DFT results

crystal	symmetry	method	remark	Pugh's ductility index (B/G)	longitudinal sound velocity [km/s]	shear sound velocity [km/s]	average sound speed v_avg [km/s]	θ_D [K]	κ_L,min [W m⁻¹ K⁻¹]
Al3AuCa3Ge2	P-62m	r2SCAN	metallic, and in good metals electrons carry most of the heat	1.21	5.48	3.44	3.78	411	0.91
CuBr2·4H2O	P21/c	r2SCAN+rVV10	-	2.20	3.50	1.86	2.08	277	0.81
In4PtNi	P4/mmm	r2SCAN	metallic, and in good metals electrons carry most of the heat	2.74	3.94	1.95	2.19	237	0.58
MgAuGa2	Cmcm	r2SCAN	metallic, and in good metals electrons carry most of the heat	3.07	3.85	1.83	2.06	235	0.61
BiInMg4	P4/mmm	r2SCAN	metallic, and in good metals electrons carry most of the heat	1.43	4.23	2.54	2.81	280	0.58
Sr4FePtO8	Cmmm	r2SCAN+U	-	1.85	5.67	3.17	3.53	439	1.2
Co2YLaGe2C	Cm	r2SCAN	metallic, and in good metals electrons carry most of the heat	1.77	5.02	2.85	3.17	365	0.89
Sc6Ni5Ru	Cmmm	r2SCAN	metallic, and in good metals electrons carry most of the heat	2.54	5.64	2.87	3.21	382	1.0
MoV2Ti6	P-1	r2SCAN	metallic, and in good metals electrons carry most of the heat	2.56	5.75	2.92	3.27	383	1.0
Zn2Ag4Mg2Ba3	P-3m1	r2SCAN	metallic, and in good metals electrons carry most of the heat	4.61	2.83	1.16	1.32	127	0.30
TlRb4Cl5	I4/m	r2SCAN+rVV10	-	2.37	2.97	1.54	1.73	158	0.32
La2MgNi4Ge3	P-4m2	r2SCAN	metallic, and in good metals electrons carry most of the heat	2.92	4.68	2.27	2.55	293	0.76
Ti6AuSb	Pm-3	r2SCAN	metallic, and in good metals electrons carry most of the heat	1.71	5.56	3.19	3.54	410	1.0
Bi2MgBa2	Ibam	r2SCAN+rVV10	-	2.00	2.94	1.61	1.79	157	0.30
La4SbAs2Se	P2/m	r2SCAN+rVV10	metallic, and in good metals electrons carry most of the heat	1.70	4.45	2.55	2.84	271	0.55
Cu2CaO4	Pbcm	r2SCAN	-	1.64	5.53	3.21	3.56	471	1.3
RhY2SrO6	P21/c	r2SCAN	-	2.15	5.89	3.16	3.53	439	1.2
Sc4MgZnGa2	R-3m	r2SCAN	metallic, and in good metals electrons carry most of the heat	1.63	5.62	3.27	3.62	402	0.94
K2NiF4-type CoSr2O4	-	r2SCAN+U	metallic, and in good metals electrons carry most of the heat	1.83	6.18	3.47	3.86	487	1.3
RhLaAs	P-6m2	r2SCAN	-	3.66	4.32	1.93	2.18	231	0.58
CaLa2SnO6	R3	r2SCAN	-	1.96	5.38	2.96	3.30	403	1.1
Al7Au4Mg3	C2/m	r2SCAN	metallic, and in good metals electrons carry most of the heat	2.74	4.51	2.23	2.51	286	0.73
Pd4Sr2GeSi3	P-4m2	r2SCAN	metallic, and in good metals electrons carry most of the heat	2.57	4.80	2.43	2.72	305	0.76
Zn16MgCa2	R3m	r2SCAN	metallic, and in good metals electrons carry most of the heat	1.70	4.67	2.68	2.98	351	0.88